DFT results

Task: estimate the r2SCAN+rVV10 result for tetragonal PbTiO₃(100) covered by fcc Au(110).
Answer: shortest film–substrate distance 2.32 Å and interface dipole 1.53 eV